DFT results

InAg₂Ce (P4₂/mmc, #131) by PBEsol+SOC -> calculated band gap 0.00 eV
Hg₃PbSTe₃ (Pmm2, #25) by HSE12s -> calculated band gap 1.08 eV
trirutile-type Bi₂MgO₆ by HSE06 -> calculated band gap 1.00 eV; vs experimental value: optical gap 1.61 eV (diffuse reflectance)
Te3As4 (R-3m), +1.2% biaxial strain in the (0001) plane by HSE06+D3(BJ) -> calculated band gap 0.00 eV
ordered Hg₀.₅Zn₀.₅O (R3̄m, #166), -1.6% (101̄0) biaxial strain by DD-r²SCANH (remark: doubtful: a label or description may not fit the structure that was computed) -> calculated band gap 2.81 eV
Cu₂SrO₃ (Cmmm, #65), under uniaxial strain of -1.5% in the [001] direction by HSE06 -> calculated band gap 0.00 eV
InO (Immm, #71) by HSE06 -> calculated band gap 1.61 eV
Al₅InAsSb₅ (P3m1, #156) by B1WC -> calculated band gap 1.32 eV